Calculated properties

copper (Cu) (#225), Co_Cu-O_i pair, supercell of 108 sites, pair distance 3.14 Å, 3 shared host neighbours, O with 6 neighbouring Cu / DFT (r2SCAN) (remark: not checked against measurements; a lower filling of the d orbitals may be missing) / binding energy E_b (positive values indicate an attractive interaction): -0.054 eV
Ag single adatom on one-layer WS₂, 3% biaxial stretch / transition-state theory on HSE06//r²SCAN+rVV10 with r²SCAN+rVV10's prefactor (remark: the same calculation in r2SCAN+rVV10 missed its lab check on barriers; only a scale, as the barrier is under 3 kT) / k_hop per path along the easiest direction (T = 25 °C): 1.5e+11 s⁻¹ / k_hop per path along the easiest direction (T = 100 °C): 2.1e+11 s⁻¹ / k_hop per path along the easiest direction (T = 250 °C): 3.1e+11 s⁻¹ / k_hop per path along the easiest direction (T = 400 °C): 3.9e+11 s⁻¹
w-Al₀.₇₅Sc₀.₂₅N with 4.17% As on the anion sublattice, 0 GPa, one Al₃₆Sc₁₂N₄₆As₂ quasirandom supercell, spatially uniform +P to −P switching through P6_3/mmc / DFT (PBEsol) (remark: not checked against measurements) / ferroelectric switching barrier: 166.6 meV per formula unit / energy difference between the reversed and initial states at fixed dopant positions: 37.4 meV per formula unit / P_sp (half the switching charge along c): 110.5 μC cm⁻²
α-aluminum(III) oxide, Al vacancy defect paired with a substitutional C impurity at the Al site, most stable configuration of each charge state / HSEsol (remark: the spin is unsure; the supercell may bias an open shell's anisotropy; not checked against measurements) / rate of change of formation energy with (001) in-plane biaxial tensile strain at charge 0: 47 meV/% / minimum ∂E_form/∂ε over orientations, uniaxial tension along [100] with lateral relaxation, charge state 0: 8 meV/% / strain sensitivity of the defect formation energy under [100] uniaxial tensile stress, signed maximum over orientations (q = 0): 29 meV/%
surface reaction RhCl(CO)₂(ads) + BH₂(ads) → Rh(CO)₂(ads) + BH₂Cl(ads) on Rh(111) / harmonic transition-state theory on r²SCAN+rVV10//rev-vdW-DF2 (remark: the same calculation in rev-vdW-DF2 missed its lab check on barriers; a ligand is bound by another atom than usual; the slab's lower magnetic state isn't used) / log10 of the backward rate constant in site⁻¹ s⁻¹ at 300 °C and unit coverages: 7.9
excess Bi atom in non-crystalline MoN, atom relaxed after insertion at the largest voids, unweighted mean over sites / DFT (r2SCAN) (remark: not checked against measurements; a learned potential made the glass; the glass settled further at some sites) / solution energy relative to bulk Bi: 2.19 eV
cubic gallium(III) antimonide, substitutional Br impurity at the Sb site, optimal growth conditions for doping, Br at -1.26 eV and Sb at -0.42 eV on a chemical-potential scale where the pure elements are 0 / r²SCAN+rVV10 with HSE06 band edges (remark: an unsure finite-size correction; not checked against measurements) / formation energy at the VBM for charge state +2: 1.10 eV / formation energy at the VBM for charge state +1: 1.57 eV / defect formation energy with E_F halfway between the VBM and CBM: 1.98 eV
gaseous TiCpH, name: (cyclopentadienyl)hydridotitanium / binary-encounter-Bethe (BEB) theory on G0W0 levels//ωB97X-D3(BJ) (remark: not checked against measurements) / total electron-impact ionization cross section at 50 eV: 15.9 Å² / total electron-impact ionization cross section at 70 eV: 16.6 Å² / total electron-impact ionization cross section at 100 eV: 16.1 Å² / total electron-impact ionization cross section at 200 eV: 12.7 Å² / total electron-impact ionization cross section at 500 eV: 7.45 Å² / total electron-impact ionization cross section at 1000 eV: 4.52 Å²
reaction MoH2Cp2* → MoH2(cyclo[CCHCHCHCH])(Cp)* + H* on Mo(110) precovered with 1.7 (Cp) per nm², 1.75 nm² surface supercell / harmonic transition-state theory on optB88-vdW//rev-vdW-DF2 (remark: the same calculation in rev-vdW-DF2 missed its lab check on clean surfaces' barriers; an adsorbate's ring lies on the surface, and has nearly left its metal; may be too fast, as any rise to the separated fragments isn't counted) / lg(k_fwd/s⁻¹) at 200 °C: 3.6 / lg(k_fwd/s⁻¹) at 300 °C: 5.3 / lg(k_fwd/s⁻¹) at 400 °C: 6.4
gas-phase ion-pair formation e⁻ + NiMe2(cod) → NiMe(cod)⁺ + CH3⁻ + e⁻, cod: 1,5-cyclooctadiene / r²SCAN-D4//ωB97X-D3(BJ) (remark: not checked against measurements; a ground state's spin is unsure) / thermodynamic energy threshold E_thr at 0 K: 8.29 eV
wurtzite Al₀.₆₇Sc₀.₃₃N co-doped with Zn (8.33% of cation sites) and Si (8.33% of cation sites), 0 GPa, one Al₂₄Sc₁₆Si₄Zn₄N₄₈ quasirandom supercell, spatially uniform +P to −P switching through P6_3/mmc / DFT (PBEsol) (remark: the same calculation in r2SCAN+rVV10 missed its lab check; real films switch at far lower fields) / E_c,int from the path's maximum slope, forward direction: 10.6 MV/cm / intrinsic coercive field from the maximum slope of the switching path, backward: 10.3 MV/cm
bare hexagonal La2O3(0001), ordered monolayer of the thiol C8H18S (R-SH → RS* + H*, R = octyl, H* on a surface anion) / optB88-vdW on rev-vdW-DF2 geometries (remark: this kind of calculation missed its lab check; at one density or more, includes a rearrangement of the surface) / molecular areal density of lowest energy per molecule (candidates 2.99, 3.74 and 4.99): 3.74 molecules/nm²
GaF3(01-12) at its fivefold site, reaction Ga* + 3 F* + 2 SiH4(g) → Ga vacancy + GaH2F(g) + 2 SiH3F(g) at a top Ga atom (originally bonded to 5 F), 2.01 nm² cell / HSE06-D3(BJ)//r²SCAN+rVV10 (remark: r2SCAN+rVV10 missed its lab check on which materials etch) / overall reaction energy per removed atom: 3.01 eV
elementary step SiHCl₂* → SiCl₂* + H* on the Si-terminated (210) surface of HfSi (cell with b < c < a) / r²SCAN+rVV10//rev-vdW-DF2 (remark: not checked against measurements) / surface reaction energy ΔE, each adsorbate in its own cell: 0.26 eV
the reaction Ir(MeCp)(cod)* + O* → Ir(MeCp)* + cyclo[CH(O)CH2CH2CHCHCH2CH2CH]* on Ir(111) precovered with 7.4 O per nm², 1.61 nm² cell, cod: 1,5-cyclooctadiene / harmonic transition-state theory on RPBE//rev-vdW-DF2 (remark: includes a transfer of charge that depends on the cell, and is probably overstated; DFT didn't follow the whole path; may be too fast, as any rise to the separated fragments isn't counted) / log10 of the forward reaction rate per site in s⁻¹ at unit coverages and 200 °C: -12.4 / log10 of the forward reaction rate per site in s⁻¹ at unit coverages and 300 °C: -7.8 / log10 of the forward reaction rate per site in s⁻¹ at unit coverages and 400 °C: -4.6
MoSi₂ growth on Si-terminated h-MoSi₂(101̄1) by thermal ALD with sequential MoBr₄ and SiH₄ pulses, doses: 10 Pa for 2 s then 100 Pa for 10 s, with 5 s purges / a mean-field microkinetic model on RPBE//rev-vdW-DF2 (worse than guessing on published processes) (remark: this model missed its lab check; growth from the precursor alone may be false; some by-products' volatility is assumed; saturation is unsure, as dense layers rebuild the surface; self-limited growth, off the film's composition) / net growth per cycle (GPC) of Mo at 200 °C: 0.72 atoms/nm² / net growth per cycle (GPC) of Si at 200 °C: 0.27 atoms/nm²
rutile tin(IV) oxide, substitutional Ta impurity at the Sn site, in the q = +1 charge state / r²SCAN + T-matrix (remark: not checked against measurements; the defect's scattering is probably a little low; a charged defect's resonance can depend on the cell's size) / first (lowest) phonon-scattering resonance frequency, from phase shifts, whether sharp or broad: 2.5 THz
(Y, W) co-doped TiO₂ in the α-PbO₂ structure (2 Y and 1 W on Ti sites per 16 f.u.), lowest-energy configuration found, zero stress / r²SCAN+rVV10 (remark: this method missed its lab check; the rutile cell can't hold a distortion that may lower it; the α-PbO2-type cell is partly reconstructed; these methods wrongly put other TiO2 phases below rutile; the α-PbO2-type cell's phonons weren't tested) / ΔE vs. rutile: -81.7 meV per formula unit
oxidative addition reaction CoCl₂ + SiH₂Cl₂ → CoH(SiHCl₂)Cl₂ in the gas phase / ωB97X-D3(BJ) / Co partial charge in the first reactant (Hirshfeld scheme): 0.44 e / Si–H bond length (reacting bond, second reactant): 1.47 Å / Mayer's bond order for the reacting silicon-hydrogen bond in the second-listed reactant: 0.94 / Hirshfeld (stockholder) charge of silicon in the second reactant: 0.35 e
Sn–O bond cleavage in SnF₃-OSn(OH)₃ (a cluster model of SnO₂) by H₃PO₄ in aqueous solution, explicit solvation by 3 further H2O, 1 mol dm⁻³ etchant, mechanism in which the metal first coordinates the new ligand / ωB97M-V/SMD//B3LYP-D4 (remark: this method missed its lab check; the change with temperature is unreliable; rough, as its top isn't a saddle; the metal has fewer neighbors than in many solids, so may react far more easily than its film; the metal may hold too few waters; ωB97M-V's barriers on metals are below measured ones; forms with a further bridge, which can be much lower, were left out) / largest free energy barrier at 80 °C measured from the reactants or any preceding minimum: 73.4 kJ mol⁻¹ / base-10 logarithm of the per-bond Eyring rate in s⁻¹ at 80 °C and an etchant concentration of 1 mol L⁻¹: 2.0 / largest free energy barrier at 160 °C measured from the reactants or any preceding minimum: 75.1 kJ mol⁻¹ / base-10 logarithm of the per-bond Eyring rate in s⁻¹ at 160 °C and an etchant concentration of 1 mol L⁻¹: 3.9
amorphous SiO2 with 4.1 F per nm², etch step (*O)SiF3 + *Si-F → *O-*Si + SiF4(g) (SiF4 leaving, with a neighbour's F; once the site has reacted with 2 HF), at the Si that starts bonded to F at 1.56, F at 1.57, F at 1.57 and O at 1.60 Å, whose 1.60 Å bond breaks, 1.45 nm² cell / RPBE//r²SCAN+rVV10 (remark: r2SCAN+rVV10 missed its lab check on barriers; one patch of a glass that a learned potential made; one site of one small amorphous model; the surface is metastable, as it has a lower form) / reaction barrier: 3.35 eV / ΔE‡_rev (adsorbed products → TS): 1.37 eV
rock-salt MgO with 2 Sc for Mg and 2 N for O in 16 formula units, lowest arrangement found, stress-free, space group Fmmm, pseudocubic axes a ≤ b ≤ c, single domain at 0 K and fixed strain / DFT (LDA) (remark: not checked against measurements; r2SCAN+rVV10 misses the rise in permittivity seen in real (Be,Mg)O films) / dielectric constant along c between fields of ±1 MV/cm: 12.2 / ΔP_c at 1 MV/cm: 0.99 μC cm⁻² / ESD at 1 MV/cm along c: 0.50 J/cm³
O_As defect near the interface between Al₂O₃ and As-terminated In₀.₅Ga₀.₅As(001), In₀.₅Ga₀.₅As side of interface 1 (upper As-terminated (001) face, against Al₂O₃), 4.4 Å deep, coordinated by 2 Ga + 2 In / TASK (remark: one site in one model; includes a wider rearrangement of the stack; the same calculation in HSE06 missed its lab check) / effective electron correlation energy, U_eff, of the defect in charge state 0: -0.39 eV
Al2SbAs (P-4m2), Mn on Al's site, an ordered alloy / r²SCAN+rVV10 / Q_Bader(Mn), q = 0: 0.84 e / Q_Bader(Mn), q = -1: 0.86 e
aqueous oxidation of the Si-P bond of SiH2(OH)-PH2 (a cluster model of phosphorus-doped silicon) by H2O2 with F⁻, multi-step oxidation pathway, 3 extra explicit waters, 1 mol L⁻¹ pre-associated etchant / ωB97M-V/SMD//B3LYP-D4 (remark: this method missed its lab check) / gas-phase electronic energy term in the Gibbs free energy barrier ΔG‡ at 25 °C: -44.7 kJ mol⁻¹ / continuum solvation contribution to the Gibbs energy of activation at 25 °C: 80.7 kJ mol⁻¹ / zero-point energy contribution to the Gibbs free energy of activation at 25 °C: -3.2 kJ mol⁻¹ / thermal enthalpy component of the free energy barrier at 25 °C: -0.2 kJ mol⁻¹ / −TΔS‡ at 25 °C: 48.8 kJ mol⁻¹
amorphous ZrF₄, reaction Zr(CH3)3* + F* + Al(CH3)3(g) → Zr(CH3)4* + AlF(CH3)2(g) at a top Zr atom (originally bonded to 6 F), surface unit cell of 1.39 nm² / RPBE//r²SCAN+rVV10 (remark: not checked against measurements; one site of one small amorphous model) / ligand-uptake reaction energy: 1.00 eV
2H-MoSe2 (P63/mmc) with Ru on 4.17% of the Mo sites (6.7×10²⁰ cm⁻³), bulk layered crystal, periodic array of neutral dopants, at the undoped r2SCAN+rVV10 lattice, site symmetry mm2, no spin-orbit coupling / HSE06 on r²SCAN+rVV10 geometries (remark: not checked against measurements; another form is close in energy, and other methods may prefer it) / calculated energy gap between the highest occupied and lowest unoccupied bands of the doped cell on the k-point mesh: 0.856 eV
amorphous In-Ga-Zn oxide (In:Ga:Zn = 1:4:1), O atom (bonded to 2 Ga and 1 Zn; 3.71 Å from the defect) at an O vacancy holding two H (charge +2; as one H on metal and a hydroxyl; the missing O was bonded to 1 In, 1 Ga and 1 Zn; nearest metals Ga at 2.0 Å, In at 2.2 Å, Zn at 2.2 Å, Ga at 3.2 Å and Ga at 3.8 Å) / LAK on r²SCAN geometries (remark: such values missed their lab check; a learned potential made the glass) / ¹⁷O quadrupolar coupling constant C_Q: 4.92 MHz
amorphous LaAlO3, reaction Al-O + H2O → Al-OH + H-O of one molecule with one Al-O bond, at one 1.78 Å bond picked as typical, with the attacked Al bonded to 4 O, and the leaving O to 2 Al and 1 La at angles of 114° and 122° to the bond / PBE0-D3(BJ) on r²SCAN+rVV10 geometries (remark: a learned potential made the glass) / calculated Γ-point band gap of the cell before the molecule is introduced: 5.87 eV / calculated HOMO–LUMO gap of the reactant-complex cell at Γ: 5.88 eV / calculated Γ-point band gap of the cell at the transition state: 5.84 eV / calculated E_g (supercell, Γ, product state): 5.81 eV
ferroelectric orthorhombic hafnium(IV) oxide, native O interstitial paired with a native O interstitial, charge +1, spin 1/2, about C1 symmetry, nucleus: Hf with 8 O at 1.99 to 2.28 Å, 2.97 Å from the atom with the most spin / DD-PBE0 on HSE06 geometries (remark: this charge is never the stable one; the electron may be partly the host's own; the isotropic part lacks core polarization) / A_iso(¹⁷⁷Hf): 8.87 MHz / dipolar ¹⁷⁷Hf hyperfine coupling constant T (A∥ = a_iso + 2T): 1.81 MHz
pristine (111) facet of Pt, ordered monolayer of the phosphonic acid C10H6F17O3P (R-PO(OH)2 → RPO3H* + ½ H2, R = 1H,1H,2H,2H-perfluorodecyl), molecules packed at 2.5 per nm², 1 to a cell / rev-vdW-DF2 / number of gauche dihedrals in the tail chains: 0 per cell / average number of molecule–surface bonds: 2 per molecule / average O–Pt bond length (molecule–surface): 2.15 Å
cubic yttrium sesquioxide, substitutional Cl impurity at the O site, charge 0, spin 1/2, about C1 symmetry, nucleus: Cl with 4 Y at 2.53 to 2.75 Å and 1 O at 2.89 Å, part of the defect, 2.64 Å from the atom with the most spin / PBEsol on HSE06 geometries / quadrupolar coupling constant C_Q of chlorine-35: -5.51 MHz / Voronoi atomic spin population ρ: 0.010 electrons